Calculated properties

[GGA-PBE] LiAsSe2 [Cm]: electron effective mass = 0.07 m_e
[LDA] Al1 N1, shear strain of +1.2% between the [0001] and [112̄0] directions: electron effective mass = 0.32 m_e
[rev-vdW-DF2] I2 Te1 [P4₂/mnm]: electron effective mass = 0.42 m_e
[r²SCAN] O6 Pt3 Zn1 [Cmmm], uniaxial strain ε = +0.5% along [100] (remark: doubtful): electron effective mass = 0.66 m_e
[GGA-PBE] ordered Hg₀.₁₂₅Zn₀.₈₇₅Se₀.₅S₀.₅ [Pm], biaxially strained by -1% in the (001) plane: electron effective mass = 0.11 m_e
[LAK] Ge1 O6 Si2 [C222]: electron effective mass = 0.51 m_e
[GGA-PBEsol] ZnAl₂O₄ spinel [Fd3̄m], +2.4% (001) biaxial strain, out-of-plane dimension fixed: electron effective mass = 0.32 m_e
[mBJ] delafossite AgTaN2 [R-3m]: electron effective mass = 0.46 m_e
[GGA-PBE] ordered Cd₀.₅Zn₀.₅In₂O₄ [F4̄3m]: electron effective mass = 0.18 m_e
[TPSS] BaNi2As2O8 [R-3], on the lattice of BaNi2P2O8 (remark: doubtful): electron effective mass = 4.42 m_e
[GGA-PBEsol] C6 Cs2 Ir1 Li1 N6 [Fm3̄m], biaxially strained by +2.4% in the (001) plane: electron effective mass = 0.57 m_e
[GGA-PBE] Al1 As3 Sr3 [Cmce], uniaxial strain ε = -4.5% along [100]: electron effective mass = 0.47 m_e
[PBEsol+D3] ordered Sn₀.₂₅Ge₀.₂₅Si₀.₅O₂ [Cmm2], biaxially strained by +1.6% in the (100) plane: electron effective mass = 0.28 m_e
[GGA-PBEsol] As1 Mg3 P1 [Cmme]: electron effective mass = 0.29 m_e
[GGA-PBEsol] Ba3ZrHf2O9 [Cmmm]: electron effective mass = 0.48 m_e
[rVV10] ordered MoS₀.₅Se₀.₅Te [Cm], shear strain of +4.5% between the [100] and [010] directions: electron effective mass = 0.74 m_e
[GGA-PBEsol] tetragonal YTaO₄ [I4₁/a]: electron effective mass = 1.78 m_e
[LDA] W4Se3Te5 [P3m1]: electron effective mass = 0.55 m_e
[vdW-DF-cx] Mg2Zn3O5 [R3m], -1% uniaxial strain along [0001]: electron effective mass = 0.22 m_e
[GGA-PBEsol] Ag1 Au1 S1 [Cmcm], biaxially strained by +1.5% in the (001) plane: electron effective mass = 0.10 m_e
[GGA-PBE] Sr2ZrHfO6 [I4/m]: electron effective mass = 0.67 m_e
[GGA-PBE] BiSi2NbO8 [I-4m2], +2.25% uniaxial strain along [001]: electron effective mass = 1.46 m_e
[GGA-PBE] ordered Cd₀.₅Zn₀.₅S [P4̄m2], uniaxial strain ε = -1% along [110]: electron effective mass = 0.16 m_e
[r2SCAN+rVV10] ordered W₀.₇₅Mo₀.₂₅O₃ [P4] (remark: doubtful): electron effective mass = 0.28 m_e
[GGA-PBE] N4 Sn3 [I4̄3d]: electron effective mass = 0.23 m_e
[GFN1-xTB (tight binding)] ordered Ge₀.₃₇₅Si₀.₆₂₅ [Cm], uniaxial strain ε = +1% along [100] (remark: doubtful: the gap is so narrow that the bands may be inverted): electron effective mass = 0.26 m_e
[GGA-PBE] ordered Ge₀.₁₂₅Si₀.₈₇₅ [R3m], uniaxial strain ε = +3% along [0001]: electron effective mass = 0.28 m_e
[r2SCAN+D3(BJ)-ATM] Ir1 O4 Ta1 [P2₁/c], P = 15 GPa: electron effective mass = 0.84 m_e
[PBE+D3(BJ)] S1 Se1 W1 [Cm], biaxially strained by -0.8% in the (100) plane (remark: doubtful): electron effective mass = 0.45 m_e
[PBE+D3(BJ)] HfSSe [Pm]: electron effective mass = 0.45 m_e
[GGA-PBE] Al2 Lu1 O6 Sc1 [R32]: electron effective mass = 1.82 m_e
[GGA-PBE] ordered YSc₀.₅In₀.₅N₂ [R3m], -4.5% (0001) biaxial strain, out-of-plane dimension fixed: electron effective mass = 0.34 m_e